Calculated properties

When a defect pair of an interstitial H atom and the O vacancy in wurtzite ZnO in P6_3mc, No. 186 (M_tot = 0 μ_B at q = +3, M_tot = 1 μ_B at q = +2, metastable state at q = +2) is calculated with HSE06 (remark: one charge is never the lowest (negative U); the pair isn't bound at some charges), the triple donor level (3+/2+) above E_v is 1.81 eV and the triple donor level (3+/2+) below E_c is 0.73 eV.

We ran r²SCAN+rVV10 on lone rhodium atom on a free-standing one-layer 1T-HfS2 membrane with two S vacancies, one in each face and as near each other as possible (transition state for permeation through the layer) and found that its normal distance to the central plane of the 2D layer is 0.12 Å, its Rh Bader charge is -0.56 e, its shortest Rh-S distance is 2.37 Å, its shortest Rh-Hf distance is 2.41 Å and its structural deformation energy of the sheet is 1.03 eV.

We ran ωB97M-V/SMD//B3LYP-D4 on Si-N bond breaking by 2 HF (aqueous, Si3N4 cluster model Si(NH2)3-N(SiH3)2) (3 extra explicit H2O, [preassociated etchant] = 1 M, associative mechanism) (remark: this method missed its lab check) and found that its Gibbs energy change ΔG for forming the prereaction complex from the separated reactants at 25 °C is -8.4 kJ mol⁻¹, its Gibbs free energy of the first transition state (Si-F bond formation) relative to the separated reactants at 25 °C is -4.2 kJ mol⁻¹, its Gibbs free energy of the first intermediate (adduct) relative to the separated reactants at 25 °C is -41.1 kJ mol⁻¹, its G_rel of the 2nd TS (2 H transfers, T = 25 °C, zero at isolated reactants) is -27.7 kJ mol⁻¹, its relative Gibbs energy of the adduct INT2 (25 °C, separated reactants as zero) is -60.5 kJ mol⁻¹ and its ΔG‡ for Si-F bond formation via TS3 measured from the separated reactants at 25 °C is -56.1 kJ mol⁻¹.

When polar Pca2₁ ZrO2 containing Mg on 3.12% of cation sites together with compensating O-site vacancies on 1.56% of O sites (film orientation (111), biaxial strain -1%, alloy model: one Zr31MgO63 SQS, domain state: single, tensor axes: 1 = long axis, 3 = P direction from the fluorite reference) is calculated with r²SCAN+rVV10 (remark: not checked against measurements), the piezoelectric stress coefficient e33 is -1.71 C m⁻², the piezoelectric stress coefficient e31 is -1.31 C m⁻², the piezoelectric stress coefficient e32 is -1.87 C m⁻², the piezoelectric stress coefficient e15 is -0.21 C m⁻² and the piezoelectric stress coefficient e24 is 0.71 C m⁻².

We ran ωB97X-D3(BJ) on gaseous GaMe(SH)⁻ (singlet, anion of: methyl(sulfanyl)gallium) and found that its Ga Hirshfeld charge is -0.18 e, its sum of Hirshfeld atomic charges over the CH3 ligand is -0.38 e and its Hirshfeld partial charge of the hydrosulfido ligand is -0.44 e.

We ran HSE06 ΔSCF on r²SCAN+rVV10 geometries on a B atom (in B2H5; bonded to 3 H and B, and to N of the surface; one of 2 alike) of the adsorbed product of the step N-H* + B2H6 → N-B2H5* + H2 on β-Si3N4(0001) surface with 6.0 NH2 and 6.0 NH groups per nm² (adsorbate coverage of 0.67 per nm²) (remark: its lab check passed, but had no case like this; the product may have lower forms) and found that its E_B(B 1s) (adsorbate-free surface E_vac = 0, calibrated to one experimental line) is 193.50 eV.

When the etch step (*O)SiF3 + COF2(g) → *OCOF + SiF4(g) (COF2 breaking the last Si-O back bond; once the site has reacted with 2 HF) on a-SiO2 surface with OH coverage of 4.1 nm⁻² (initial d(Si-F) = 1.56, 1.57, 1.57 Å and d(Si-O) = 1.60 Å at the reacting Si, 1.60 Å bond broken, cell area 1.45 nm²) is calculated with HSE06-D3(BJ)//r²SCAN+rVV10 (remark: r2SCAN+rVV10 missed its lab check on barriers; one patch of a glass that a learned potential made; one site of one small amorphous model; the surface is metastable, as it has a lower form), the ΔE‡ relative to the adsorbed reactants is 1.92 eV, the ΔE_TS vs. isolated reactants is 1.52 eV, the ΔE‡_rev (adsorbed products → TS) is 1.95 eV and the overall activation energy (maximum energy rise from any state to any later state, desorption included) is 1.92 eV.

We ran r²SCAN+rVV10 on a Pca2_1 HfO2 (111) slab in vacuum (5 cation layers) (polar direction c, N-for-O substitution on the positive side and F-for-O on the negative side, each at 1 per 45 Å²) (remark: not checked against measurements; the k-mesh can miss a band edge) and found that its EA (bulk band edge, positive polar face) is 1.91 eV and its electron affinity E_vac − E_C (bulk E_C, surface with negative bound polarization charge) is 2.29 eV.

When the gas-phase reaction Fe(dmbd)(CO)3 → Fe(dmbd)(CO)2 + CO (dmbd: 2,3-dimethylbutadiene) is calculated with a collision-limit estimate on r²SCAN-D4//PBE0-D3(BJ) (remark: not checked against measurements; a ground state's spin is unsure), the log₁₀ of the upper-bound high-pressure-limit rate coefficient in s⁻¹ at 200 °C is -5.2, the log₁₀ of the upper-bound high-pressure-limit rate coefficient in s⁻¹ at 300 °C is -0.9 and the log₁₀ of the upper-bound high-pressure-limit rate coefficient in s⁻¹ at 400 °C is 2.1.

When gaseous MoCp2(OMe) (name: bis(cyclopentadienyl)(methoxo)molybdenum) is calculated with B2GP-PLYP-D3(BJ)//ωB97X-D3(BJ) (remark: not checked against measurements), the VIE is 6.08 eV, the first adiabatic ionization energy is 5.30 eV, the vertical electron affinity EA_v is 0.57 eV, the adiabatic electron affinity (AEA) is 0.95 eV and the VDE of the anion is 1.16 eV.

We ran r2SCAN on a near-interface C dangling bond backed by three Si, SiO2 on 4H-SiC(11-20) (4H-SiC side, 0.9 Å from interface no. 2) (remark: one site in one model; one charge is only metastable; a lower electronic state wasn't relaxed; the same calculation in HSE06 failed its lab check) and found that its thermodynamic charge-state transition energy (+1/0) measured from the valence band top of 4H-SiC is -0.11 eV.

When the electron-attachment-induced fragmentation of vapor-phase WOCl into WCl⁻ and neutral O is calculated with r²SCAN-D4//ωB97X-D3(BJ) (remark: not checked against measurements), the thermodynamic threshold energy at 0 K is 6.37 eV.